Simulation summary

Compound, Symmetry, Method, Result
trigonal Ca2YN2, P-3m1, r2SCAN, mean atomic volume 20 Å^3/atom
tetragonal NaAlS2, I4/mcm, PBEsol, theoretical density 2.44 g/cm3